DFT results

- bare Cu(111), surface Cu atom (bonded to 9 Cu, and to C of the adsorbate; level with the adsorbate-free surface's top heavy atom; one of 5 alike) beside the adsorbed product of the step CCTBA → CO* + C11H10Co2O5* (CCTBA dissociates at its Co-C bond), coverage 1.14 per nm²: RPBE ΔSCF on r2SCAN+rVV10 geometries (remark: its lab check passed, but had no case like this; the product may have lower forms) core-level Cu 2p3/2 binding energy (from the Fermi level, calibrated to one measured line) 933.06 eV, core-level Cu 2p3/2 binding-energy shift (relative to the substrate's own line) 0.25 eV